{"formula": "solid Al2(C7H13N2)2(Me)4 (C7H13N2 has SMILES CC(C)[N-]C1=NCCC1)", "case": "2 formula units per primitive cell of the P21/c molecular crystal", "xc": "rev-vdW-DF2", "remark": "this method missed its lab check on differences between like compounds; melting and decomposition are ignored; this method overstates metal-organics' vapor pressures, on average over tenfold; this functional's sublimation energies depend on the pseudopotentials", "log10 of the vapor pressure in Pa (25 °C)": -2.3, "log10 of the vapor pressure in Pa (50 °C)": -0.7, "log10 of the vapor pressure in Pa (100 °C)": 1.9, "log10 of the vapor pressure in Pa (150 °C)": 3.8, "sublimation temperature at a vapor pressure of 1 Torr [K]": 379}
{"formula": "layered hexagonal (held flat) Al0.75Sc0.25N with Y on 16.7% of the cation sites", "case": "clamped to the wurtzite phase's (0001) plane at +3% biaxial strain, one quasi-random Al28Sc12Y8N48 cell", "xc": "LDA", "remark": "not checked against measurements", "energy relative to the wurtzite film [meV per formula unit]": 60.7}
{"formula": "TiGe2", "sg": "#70", "case": "shear displacement by [010] across the (001) plane, interplanar spacing at the slip plane 2.19 Å, lattice parameters b < a < c", "xc": "r2SCAN", "slip vector length [Å]": 5.033}
{"formula": "amorphous TiO2 with 4.1 OH per nm²", "case": "MoCl5 adsorbed on a full inhibitor layer of trimethoxy(propyl)silane (bound by Si(nPr)(OMe)3 + H* → SiC5H13O2* + CH4O; 2.0 per nm²), 1.46 nm² cell, gas at 10 Pa", "xc": "transition-state theory on HSE06-D3(BJ)//r2SCAN+rVV10", "remark": "not checked against measurements; one patch of a glass that a learned potential made; with estimated vibrations", "log10 of the equilibrium fractional coverage by the intact molecule, ignoring reactions (400 °C)": -7.0}
{"formula": "CH2CH2OH adsorbed on Pt(111)", "xc": "r2SCAN+rVV10//rev-vdW-DF2", "remark": "the same calculation in rev-vdW-DF2 missed its lab check", "formation energy (against CH4(g), H2O(g) and H2(g)) [eV]": 1.28}
{"formula": "Rh", "sg": "Fm-3m", "xc": "r2SCAN", "remark": "not checked against measurements", "share of the Fermi surface area (closed electron pockets) [%]": 79, "share of the Fermi surface area (closed hole pockets) [%]": 21}
{"formula": "H at an interstitial site in amorphous In-Sn-Zn oxide (In:Sn:Zn = 1:1:1 at. ratio)", "case": "total charge -1, r(H–Sn) = 1.94 Å, r(H–In) = 1.96 Å, r(H···O) = 2.55 Å to the nearest O", "xc": "r2SCAN", "remark": "a learned potential made the glass; this method's wavenumbers just missed their lab check", "highest harmonic wavenumber of H [cm-1]": 1245, "Bader charge of H [e]": -0.47}
{"formula": "AlH(CH3)2I adsorbate on γ-phase TiAl(110) with Al termination", "xc": "rev-vdW-DF2", "remark": "an adsorbate has partly split; some starts fell apart, so it may be short-lived", "net Bader charge on the adsorbate [e]": -1.77, "work function change on adsorption (one adsorbate per 1.37 nm²) [eV]": -0.26, "highest harmonic wavenumber of the adsorbate [cm-1]": 3006}
{"formula": "a-InGaZnO4 (cooling rate 270 K/ps)", "case": "In atom (bonded to 5 O and 1 H; to 5 O without the defect; 1.84 Å from the defect) at interstitial H (charge -1; as H on metal; nearest metals Zn at 1.7 Å, In at 1.8 Å, Ga at 3.0 Å, Zn at 3.0 Å and Ga at 3.5 Å)", "xc": "LAK on r2SCAN geometries", "remark": "such values missed their lab check, which had only other elements; a learned potential made the glass; usually not the lowest form at this charge", "quadrupole coupling C_Q of ¹¹⁵In [MHz]": -316}
{"formula": "SiF4 on clean NiSi(010) (Pnma setting, b the shortest axis)", "case": "molecularly adsorbed at 0.89 per nm²", "xc": "r2SCAN+rVV10", "remark": "not checked against measurements; the thin slab distorts; the surface is metastable, as it has a lower form; at best metastable, as a reacted form is lower in r2SCAN+rVV10", "adsorption energy (negative if bound) [eV]": -0.28}
{"formula": "Ni(tmeda)(C2H4)Cl adsorbed on Al/Ni-terminated NiAl(110)", "case": "tmeda: tetramethylethylenediamine", "xc": "RPBE//rev-vdW-DF2", "remark": "the same calculation in rev-vdW-DF2 missed its lab check; a bond is so stretched that an adsorbate may be little more than its pieces; some starts fell apart, so it may be short-lived", "formation energy (against Ni(s), CH4(g), NH3(g), HCl(g) and H2(g)) [eV]": 9.73}
{"formula": "clean bixbyite Y2O3(111)", "case": "reaction Y* + H(Me2amd)(g) → Y(Me2amd)* + H* (on O) (Me2amd = N,N'-dimethylacetamidinate) at a top Y atom (originally bonded to 5 O), simulation cell with a 1.94 nm² cross-section parallel to the surface", "xc": "HSE06-D3(BJ)//r2SCAN+rVV10", "remark": "not checked against measurements; a state may be metastable", "reaction energy of the ligand's uptake [eV]": -2.17}
{"formula": "In-Ga-Zn oxide (amorphous, 1:3:2 metal atomic ratio)", "case": "O atom (bonded to 1 In, 1 Ga and 1 Zn; 2.52 Å from the defect) at an O vacancy holding one H (charge -1; as H on metal; the missing O was bonded to 1 In, 1 Ga and 2 Zn; nearest metals Ga at 1.5 Å, Zn at 1.9 Å, Zn at 2.6 Å, In at 2.7 Å and Ga at 3.6 Å)", "xc": "HSE06 on r2SCAN geometries", "remark": "such values missed their lab check; a learned potential made the glass; it may ionize in a larger cell; metals trap two of the electrons, and in HSE06 such forms are almost never as stable as charge +1", "quadrupole coupling C_Q of ¹⁷O [MHz]": 5.54}
{"formula": "bare TiN(100) versus amorphous SiO2 with 4.1 OH per nm²", "case": "initial uptake of RuO4 after the inhibitor pivalic acid (100 Pa; a full layer wherever it stays), precursor at 10 Pa", "xc": "transition-state theory on r2SCAN+rVV10 (no better than guessing on published processes)", "remark": "this method missed its lab check on sticking probabilities; first steps on ideal surfaces, not a film's selectivity; one patch of a glass that a learned potential made; the slab has a lower form; this approach missed its lab check on selectivity; uptake on TiN(100) is rough", "log10 of the uptake rate on TiN(100) over that on SiO2 (250 °C)": 5.7}
{"formula": "loss of SiH3 from Ir(SiH3)(CO)2 to give Ir(CO)2 in the gas phase", "xc": "ωB97M-V//ωB97X-D3(BJ)", "remark": "not checked against measurements; includes a large, rough spin-orbit shift", "bond dissociation energy at 0 K [eV]": 2.70}
{"formula": "a-InGaO (In:Ga = 3:1)", "case": "metal with a share of the trapped electrons at interstitial H (charge -1; with two electrons trapped on metals)", "xc": "HSE06 on r2SCAN geometries", "remark": "such values missed their lab check; a learned potential made the glass; some sites may ionize in a larger cell; some sites include a lasting rearrangement of the glass; most sites are probably less stable than at charge +1", "size of the quadrupole coupling C_Q of ⁷¹Ga (mean over 4 sites where that is Ga) [MHz]": 16.0, "size of the quadrupole coupling C_Q of ⁷¹Ga (lowest of 4 sites where that is Ga) [MHz]": 13.6, "size of the quadrupole coupling C_Q of ⁷¹Ga (highest of 4 sites where that is Ga) [MHz]": 21.1, "scatter (1σ) of the size of the quadrupole coupling C_Q of ⁷¹Ga (over 4 sites where that is Ga) [MHz]": 3.4}
{"formula": "perovskite SrTiO3 with 1 C for Ti in 8 formula units", "case": "stress-free, space group P1, pseudocubic axes a ≤ b ≤ c", "xc": "PBEsol on r2SCAN+rVV10 geometries", "remark": "not checked against measurements", "mean Born effective charge of C along a [e]": 2.17, "mean Born effective charge of C along b [e]": 2.62, "mean Born effective charge of C along c [e]": 2.88, "mean Born effective charge of O along a [e]": -2.77, "mean Born effective charge of O along b [e]": -2.80, "mean Born effective charge of O along c [e]": -2.79}
{"formula": "INT2 structure on the aqueous-phase pathway for Si–Ge scission of SiH2(GeH3)-GeH3 (a molecular model of SiGe) by the H2F3⁻ anion", "case": "3 further explicit waters, etchant at 1 mol/L, associative path; at this point: with the bond broken and a new group on the center", "xc": "B3LYP-D4/C-PCM", "Si-Ge distance (bond to the leaving group) [Å]": 3.530, "Si-F distance (new bond) [Å]": 1.688, "angle between the new bond and the bond to the leaving group [degrees]": 162}
{"formula": "a free-standing (10-10) film of 6 cation layers cut from wurtzite (P63mc) ZnO", "case": "in-plane lattice relaxed, with areas as cut, bare", "xc": "one-shot HSE06 on r2SCAN+rVV10 orbitals and geometries", "remark": "this method missed its lab check; the k-mesh can miss a band edge", "ionisation energy (from the bulk band edge, mean of both faces) [eV]": 7.29}
{"formula": "Sn-substituted ZrO2 (monoclinic, P21/c) with a Sn cation fraction of 3.12%", "case": "unstressed, disorder represented by a single Zr31SnO64 quasirandom cell", "xc": "HSE06", "remark": "not checked against measurements", "calculated band gap (counting any defect levels) [eV]": 5.2}
{"formula": "3C-SiC", "sg": "#216", "case": "germanium at an interstitial site (Ge_i), in the energetically most favorable arrangement on its migration route", "xc": "PBEsol", "remark": "not checked against measurements", "relaxation volume (charge +4, Fermi level at the valence band top) [Å³]": 13.2, "relaxation volume (charge +4, Fermi level at the conduction band bottom) [Å³]": 10.7}
{"formula": "Si(OEt)4 adsorbed on amorphous Si3N4 with 4.3 NH2 and 4.3 NH per nm²", "case": "molecularly adsorbed at 0.86 per nm²", "xc": "r2SCAN+rVV10", "remark": "one small patch, and a learned potential made the glass; the surface is metastable, as it has a lower form", "deformation energy of the surface [eV]": 0.07, "deformation energy of the adsorbate [eV]": 0.09, "interaction energy of the deformed adsorbate and surface [eV]": -1.09, "nonlocal dispersion term of the adsorption energy [eV]": -0.65}
{"formula": "polar orthorhombic HfO2 (space group 29) with cation-site Mg at 3.12% and compensating O vacancies on 1.56% of the O sublattice", "case": "(001) film, in-plane biaxial strain +2%, a single quasi-random Hf31MgO63 configuration", "xc": "r2SCAN+rVV10", "mean Bader charge of Mg [e]": 1.77, "mean Bader charge of Hf [e]": 2.73, "mean Bader charge of O [e]": -1.37}
{"formula": "gas-phase ion-pair formation e⁻ + SeCl(SMe) → SeCl⁻ + SMe⁺ + e⁻", "xc": "B2GP-PLYP-D3(BJ)//ωB97X-D3(BJ)", "remark": "not checked against measurements", "thermochemical threshold energy at 0 K [eV]": 9.16}
{"formula": "41.7 cation% Sc-doped layered hexagonal AlN (buckling suppressed, dopants filling complete columns parallel to c)", "case": "Al28Sc20N48 supercell, cell shape and volume relaxed to zero stress", "xc": "r2SCAN", "lattice constant a [Å]": 3.455, "lattice constant c [Å]": 4.359}
{"formula": "gas-phase reaction Ti(CH3)2Cp2 → Ti(CH2)Cp2 + CH4", "xc": "transition-state theory on r2SCAN-D4//PBE0-D3(BJ) with Lindemann falloff", "remark": "the same calculation in ωB97M-V missed its lab check on main-group rates", "log10 of the rate constant in s⁻¹ (300 °C, in 100 Pa of N2)": 1.3}
{"formula": "reaction Ir(CH3CH(CH2)CH3)(CO)3* → Ir(CH3C(CH2)CH3)(CO)3* + H* on Al/Ir-terminated IrAl(110)", "xc": "r2SCAN+rVV10//rev-vdW-DF2", "remark": "this method puts whole depositions too far uphill", "reaction energy (each species adsorbed separately) [eV]": -0.17}
{"formula": "vacuum-separated Hf0.5Zr0.5O2 (001) slab containing 6 cation planes and constructed from the non-centrosymmetric orthorhombic structure (space group Pca2_1)", "case": "polar axis ∥ c, alternating Hf/Zr planes, 4 H2O added per face per 26 Å², +/− faces from as-cut P", "xc": "r2SCAN+rVV10", "remark": "not checked against measurements; the film left that phase as it relaxed, and what it became depends on the search", "mean cation Bader charge in cation layer 1 (counted from the polarization's positive face) [e]": 2.69, "mean cation Bader charge in cation layer 2 (counted from the polarization's positive face) [e]": 2.67, "mean cation Bader charge in cation layer 3 (counted from the polarization's positive face) [e]": 2.66, "mean cation Bader charge in cation layer 4 (counted from the polarization's positive face) [e]": 2.66, "mean cation Bader charge in cation layer 5 (counted from the polarization's positive face) [e]": 2.67, "mean cation Bader charge in cation layer 6 (counted from the polarization's positive face) [e]": 2.69}
{"formula": "gaseous Ga(PH3)⁻", "case": "triplet, anion of: (phosphine)gallium", "xc": "ωB97X-D3(BJ)", "Ga-P distance [Å]": 2.554}
{"formula": "non-crystalline SiO2 with 4.1 surface OH groups per square nanometer", "case": "reaction OH* + nPrCOOH → C4H7O2* + H2O (nPrCOOH = butanoic acid), at a gas pressure of 10 Pa, in a 1.45 nm² simulation cell", "xc": "transition-state theory on ωB97M-V//r2SCAN+rVV10", "remark": "not checked against measurements; one patch of a glass that a learned potential made; the slab has a lower form", "Arrhenius activation energy of desorption of the gaseous product (250 °C) [eV]": 0.46, "log10 of the rate constant of desorption of the gaseous product in s⁻¹ (250 °C)": 11.2}
{"formula": "tetragonal P42/nmc ZrO2", "case": "coherent with the (101) plane of the polar phase at +3% biaxial strain, in its own most stable orientation", "xc": "r2SCAN+rVV10", "remark": "the tetragonal cell is distorted, and is tetragonal only on average", "mean Born effective charge of Zr [e]": 5.36, "mean Born effective charge of O [e]": -2.68}
{"formula": "H-terminated Ge(100)-(2×1) (one H per dimer atom)", "case": "band of the bend of GeH bonded to three Ge (6 modes per cell) at the reacting site before the step Ge-H* + MoO2Cl2 → Ge-MoO2Cl* + HCl, cell covering 1.3 square nanometres", "xc": "PBEsol", "harmonic wavenumber (intensity-weighted mean) [cm-1]": 526}